Calculated properties

A missing Al atom next to substitutional Mg on the Al site in α-alumina [R-3c, no. 167] (charge -1, spin 1/2, about C1 symmetry, nucleus: Al with 6 O at 1.82 to 2.03 Å, 1.86 Å from the atom with the most spin) was studied in r2SCAN on HSE06 geometries (remark: the ground state is unsure; the isotropic part lacks core polarization), where its isotropic ²⁷Al hyperfine coupling a equals -18.2 MHz and its axial ²⁷Al hyperfine coupling b (A∥ = a + 2b) equals 1.05 MHz. Within r2SCAN on HSE06 geometries, interstitial H next to a missing Al atom in wurtzite aluminum nitride (charge 0, spin 1, about Cs symmetry, nucleus: Al with 4 N at 1.83 to 1.92 Å, 3.15 Å from the atom with the most spin, mean of 2 alike) (remark: the isotropic part lacks core polarization) is found to have an isotropic ²⁷Al hyperfine coupling a of -5.59 MHz and an axial ²⁷Al hyperfine coupling b (A∥ = a + 2b) of -0.25 MHz.